First-principles data

α-cristobalite SiO2(101) with 4.9 single silanols per nm², band of the bend of OH bonded to Si (the higher in wavenumber of 2 such; one mode per cell) at the reacting site before the step O-Ru(C5H5)* + HCOOH → O-Ru(O2CH)* + CpH (earlier: RuCp2 binds at O-H and loses Cp as CpH), 1.6 nm² cell
functional: PBEsol
remark: not checked against measurements; rough, from few k-points
infrared intensity (per cell, summed over both in-plane directions): 19 km/mol